LAK predicts that a FeSTe(100) slab (space group Pmn2₁, #31) (film 3.6 angstroms in thickness) (remark: doubtful: it includes the strain energy of another functional's geometry) has a surface energy of 0.6 J/m2.
PBEsol predicts that GeIrNi (space group P4/nmm, #129) (remark: doubtful: the average over energy may be far from the value at the Fermi level itself, and can even change the other way) has a density of states within about 0.4 eV of the Fermi level of 0.820 states/eV per atom.
r2SCAN gives a MoReS₂Te₂(110) slab (space group Imm2, #44) (film 5.0 angstroms in thickness) a work function of 4.8 eV.
HSE06@PBE predicts that a nanosheet of S₁₁Sb₈Te has a calculated band gap of 1.5 eV.
PBEsol gives AlAs₆Ga₃In₂ (space group P3m1, #156) a lattice constant a of 4.113 Å and a lattice constant c of 20.19 Å.
LAK predicts that an InN₂Y(001) slab (space group I4₁/amd, #141) (film 9.3 angstroms in thickness) has an electron affinity of 3.5 eV.
PET-OMat-S (machine-learned potential) predicts that Rh₃Si₂ (space group P-3m1, #164) has an energy of formation of -0.8 eV/atom.
revPBE predicts that a rock-salt indium phosphide(110) slab (film 7.7 angstroms in thickness) has a density of states within about 0.2 eV of the Fermi level of 0.352 states/eV per atom.
PBEsol gives a Sb dopant on a Si site (Sb_Si) (site 3 of 8) in GeSi (space group P3m1, #156) (1 out of 24) a lattice constant a of 3.941 Å, a lattice constant c of 25.80 Å, a mean distance from the doped site to its 4 nearest neighbours of 2.628 Å and a change in volume per atom of 1.313 %.
PET-MAD-S 1.6 (machine-learned potential) predicts that a nanosheet of Hf₂S₅SeZr has an energy of formation of -1.8 eV/atom.
rSCAN gives Ge₆PbSi (space group Amm2, #38) (remark: doubtful: it includes the strain energy of another functional's geometry) an energy of mixing from SiGe3 and PbGe3 in the Cmcm structure of 56.57 meV/atom.
PET-MAD-S 1.6 (machine-learned potential) predicts that a neutral Ta vacancy in BiTaS4 (space group Cm) (36-atom cell, from the pure elements) (remark: doubtful: it includes the strain energy of another functional's geometry) has a defect formation energy of 4.7 eV.
LDA gives a Cd₂SSe₂Zn(100) slab (space group I-4m2, #119) (film 10.5 angstroms in thickness) an ionization energy of 5.8 eV.
r2SCAN gives AsNb₂P₃Ta₂ (space group C2, #5) a density of states within about 0.4 eV of the Fermi level of 0.185 states/eV per atom.
PBEsol predicts that a GaInN₂(010) slab (space group Cm, #8) (film 5.0 angstroms in thickness) has a surface energy of 1.6 J/m2.
AM05 predicts that As₂Au₂Co₂Y (space group Pm, #6) (remark: doubtful: it includes the strain energy of another functional's geometry) has an energy of formation of -0.3 eV/atom.